Computed values

With PBEsol, we obtain for selenium on the phosphorus site in MgNiP (P63/mmc) (substitution level 1/8) a ΔE_sub of 0.16 eV.

With vdW-DF3-opt1, we obtain for MnP-type iridium monosilicide(0 1 0) (slab thickness = 4.9 Å) (remark: doubtful: it includes the strain energy of another functional's geometry) a surface energy γ of 2.22 J/m².

Calculations on TaIr5(0 1 0) (Cmmm) (slab thickness = 17.4 Å) with PBEsol yield a surface energy γ of 3.04 J/m².

Calculations on MoRu4Al3 (I4/mmm) with r2SCAN yield a density of electronic states g(E) within roughly 0.4 eV on either side of the Fermi level of 0.430 states/eV per atom.

Calculations on germanium on the tin site in AgCu4Sn (F-43m) (substitution level 1/4) with r2SCAN yield a ΔE_sub of 0.69 eV.

Calculations on Sc8Ta(0 0 1) (I4/mmm) (slab thickness = 6.7 Å) with PBEsol yield a calculated electronic band gap of 0.00 eV.

Calculations on Sr2MgNiIn6(10-10) (P-3m1) (slab thickness = 6.0 Å) with PBEsol (remark: doubtful) yield a density of electronic states g(E) within roughly 0.2 eV on either side of the Fermi level of 0.665 states/eV per atom.

With PBEsol, we obtain for MnFe2CoPt2 (P4mm) (remark: doubtful) a density of electronic states g(E) within roughly 0.2 eV on either side of the Fermi level of 1.140 states/eV per atom, a spin polarization near EF of -27.34 % and a maximum local spin moment of 2.751 μ_B.